formula, case, functional, order of the additional chlorine-boron bond between the two reacting species from Mayer analysis, Hirshfeld charge of the first reactant fragment [e]
reactant complex (RC) for the ligand-exchange reaction Ti(CH3)Cl3 + BH3 → TiHCl3 + BH2CH3 in the gas phase, spin multiplicity 1, ωB97X-D3(BJ), 0.85, 0.10